Simulation summary

LDA+U run on NdOI (P4/nmm) finished: net spin moment = 0.33 μB per atom